r²SCAN predicts that Mg4Ir2In5 in P2/m, no. 10 has a volume-normalised absorption cross-section of a small spherical particle in water over 400–700 nm of 14 μm²/μm³ and a volume-normalised absorption cross-section of a small spherical particle in water over 700–1350 nm of 3.0 μm²/μm³.